First-principles data

RhB (rhodium monoboride) (P6₃/mmc, hexagonal) | GGA-PBEsol | magnetic moment per atom: 0.0 Bohr magnetons per atom
W₂Ta₂Ba₅O₁₃ (Cmcm, orthorhombic) | r²SCAN | magnetic moment per atom: 0.0 Bohr magnetons per atom
FeNdTe₃ (Cmcm, orthorhombic) | r²SCAN+rVV10 (remark: 4f moments left out) | magnetic moment per atom: 0.0 Bohr magnetons per atom
PbHg₄Li₅Sb₃ (P-43m, cubic) | r²SCAN+rVV10 | magnetic moment per atom: 0.0 Bohr magnetons per atom
TcNiSi2 (P4/nmm) | r²SCAN | magnetic moment per atom: 0.0 Bohr magnetons per atom
Au₄YP₂F (Cmmm, orthorhombic) | r²SCAN+rVV10 | magnetic moment per atom: 0.0 Bohr magnetons per atom
Ga₃Th₄La₃ (P4/mbm, tetragonal) | r²SCAN | magnetic moment per atom: 0.0 Bohr magnetons per atom
Mo₂BaCs₂O₈ (R-3m, rhombohedral) | r²SCAN+U | magnetic moment per atom: 0.0 Bohr magnetons per atom
Au₅BO₄ (P-1, triclinic) | r²SCAN | magnetic moment per atom: 0.0 Bohr magnetons per atom
Mn₆Nb₃ZrSi₂ (P3m1, trigonal) | r²SCAN | magnetic moment per atom: 0.0 Bohr magnetons per atom
SnMnMg₂O₆ (C2/m, monoclinic) | r²SCAN+U+rVV10 | magnetic moment per atom: 0.0 Bohr magnetons per atom
Cr₂CdS₃ (Cc, monoclinic) | r²SCAN | magnetic moment per atom: 1.3 Bohr magnetons per atom